DFT results

With PBEsol, we obtain for a (110)-oriented TiO₂/SnO₂ superlattice in the rutile structure (2:1 cation layers per repeat, no external stress) (remark: not checked against measurements; the rutile cell can't hold a distortion that may lower it) an energy relative to 0.667 rutile TiO2 + 0.333 rutile SnO2 of 90.4 meV per formula unit.